Computed values

At the PBE0-D3(BJ)/SMD//B3LYP-D4 level, the splitting of the silicon–hydrogen bond of SiH(SiH3)2–H (a cluster mimicking silicon) by the F⁻ anion in water (etchant at 1 mol/L, no additional explicit waters, associative path) (remark: this method missed its lab check; with so few waters the separated reactants lie too high, so the etchant seems too reactive) shows a ΔG of the adduct intermediate with respect to the separate reactants at 25 °C of -24.7 kJ/mol and a G_rel of the product complex (25 °C, reference: infinitely separated reactants) of 71.3 kJ/mol.